Calculated properties

HSE06 on r²SCAN geometries gives an O atom (bonded to 2 In and 1 Ga; 3.55 Å from the defect) at interstitial H (charge -1; as a hydroxyl; nearest metals Ga at 2.3 Å, Zn at 2.5 Å, Ga at 2.7 Å, Ga at 2.8 Å and Zn at 3.0 Å) in low-density amorphous InGaZnO4 (4.75 g/cm³) (remark: such values missed their lab check; a learned potential made the glass; it may ionize in a larger cell; metals trap two of the electrons, and in HSE06 such forms are almost never as stable as charge +1; includes a lasting rearrangement of the glass) an electric quadrupole coupling constant C_Q of the O-17 nucleus of 5.50 MHz. RPBE//rev-vdW-DF2 predicts that the reaction CH3C(N)NC(CH2)CH2* → CH2C(CH2)N* + CH3CN* on Cu(111) (remark: not checked against measurements) has a reaction energy with each species adsorbed separately of 0.88 eV.